First-principles data

1. a-Si$_3$N$_4$ surface at coverages of 4.3 nm⁻² for NH$_2$ and 4.3 nm⁻² for NH, etch step (*N)2(*NH)SiF + H2O(g) → (*N)(*NH)SiF(OH) + *NH (H2O breaking the Si-N back bond (to *N)), Si site with initial bond lengths Si-F 1.61 Å and Si-N 1.70, 1.78, 1.82 Å, breaking the 1.82 Å bond, 1.16 nm² cell: r2SCAN+rVV10 (remark: one patch of a glass that a learned potential made; one site of one small amorphous model; the surface is metastable, as it has a lower form) q$_{Hirshfeld}$(reacting Si, TS) 0.54 e, q$_{Hirshfeld}$(reacting O, TS) -0.20 e, q$_{Hirshfeld}$(reacting H, TS) 0.13 e